Computed values

With r2SCAN+rVV10, we obtain for FrGdS2 in R-3m, no. 166 a distance to the next valence band of its spin of 0.00 eV.

With r2SCAN+U+rVV10, we obtain for Br6MnNpTl in P-31c, no. 163 a distance to the next valence band of its spin of 0.00 eV.

Calculations on Cl8CuMn2Pb in Cmmm, no. 65 with r2SCAN+U+rVV10 yield a distance to the next valence band of its spin of 0.00 eV.

Calculations on cerium oxyselenide in P-3m1, no. 164 with r2SCAN yield a distance to the next valence band of its spin of 0.00 eV.

With r2SCAN+rVV10, we obtain for Rb2TcCl5F in I4mm a distance to the next valence band of its spin of 0.09 eV.

Calculations on Cm2Ta2O7Cl2 in C2/m, no. 12 with r2SCAN yield a distance to the next valence band of its spin of 0.01 eV.

Calculations on Bi2F8Fe in C2/m, no. 12 with r2SCAN+U yield a distance to the next valence band of its spin of 1.64 eV.

Calculations on BaF4ORu in Pbcm, no. 57 with r2SCAN yield a distance to the next valence band of its spin of 0.00 eV.

Calculations on Li12N6Pu in R-3, no. 148 with r2SCAN yield a distance to the next valence band of its spin of 0.64 eV.

Calculations on AmB4O12Sc3 in C2, no. 5 with r2SCAN yield a distance to the next valence band of its spin of 0.03 eV and a distance to the valence top of the other spin of 1.26 eV.

With r2SCAN+rVV10, we obtain for Cl6CuKTc in P-31c, no. 163 a distance to the next valence band of its spin of 0.00 eV.

Calculations on AcCoNbO6 in C2, no. 5 with r2SCAN+U yield a distance to the next valence band of its spin of 0.08 eV.

Calculations on Ni7O21Sr9 in P1, no. 1 with r2SCAN+U yield a distance to the next valence band of its spin of 0.01 eV and a distance to the valence top of the other spin of 0.01 eV.

Calculations on B14CaCo in Imma, no. 74 with r2SCAN yield a distance to the next valence band of its spin of 0.12 eV.

Calculations on Br6CsI2Pd in C2, no. 5 with r2SCAN+rVV10 yield a distance to the next valence band of its spin of 0.25 eV.

Calculations on CClEuO2 in C2/m, no. 12 with r2SCAN yield a distance to the next valence band of its spin of 0.00 eV.

With r2SCAN+U, we obtain for CeCl6In2Tl in R3, no. 146 a distance to the next valence band of its spin of 0.73 eV and a distance to the valence top of the other spin of 0.72 eV.

Calculations on CuHgO4Pt in Imma, no. 74 with r2SCAN yield a distance to the next valence band of its spin of 0.16 eV.

With r2SCAN+rVV10, we obtain for CsKCuCl4 in P21/m a distance to the next valence band of its spin of 0.01 eV.

Calculations on rock-salt manganese selenide with r2SCAN yield a distance to the next valence band of its spin of 0.00 eV.

With r2SCAN+U, we obtain for MgCdCr4O8 in F-43m a distance to the next valence band of its spin of 0.01 eV.

Calculations on CuMo12O48Zn11 in P1, no. 1 with r2SCAN yield a distance to the next valence band of its spin of 0.35 eV and a distance to the valence top of the other spin of 0.17 eV.

With r2SCAN, we obtain for Ca2InO6Ru in P2_1/c, no. 14 a distance to the next valence band of its spin of 0.12 eV.

With r2SCAN+rVV10, we obtain for K2Te4UY in P2/m, no. 10 a distance to the next valence band of its spin of 0.03 eV.

Calculations on MgCo4O8 in C2/m with r2SCAN+U yield a distance to the next valence band of its spin of 0.01 eV.

Calculations on O12PaTl4U3 in Im-3m, no. 229 with r2SCAN+U yield a distance to the next valence band of its spin of 0.00 eV.

Calculations on Na2Cr(CO3)(PO4) in P21/m with r2SCAN+U yield a distance to the next valence band of its spin of 0.00 eV.

Calculations on Cl5Mn2Rb in Cmcm, no. 63 with r2SCAN+U+rVV10 yield a distance to the next valence band of its spin of 0.00 eV.

Calculations on Ba2IrNiO6 in Fm-3m, no. 225 with r2SCAN+U yield a distance to the next valence band of its spin of 0.00 eV.

Calculations on RbCo(SO4)2 in P-1 with r2SCAN+U yield a distance to the next valence band of its spin of 0.01 eV.

Calculations on beta-copper pyrovanadate with r2SCAN yield a distance to the next valence band of its spin of 0.01 eV.

Calculations on YAlIrO6 in P-31c with r2SCAN yield a distance to the next valence band of its spin of 0.10 eV.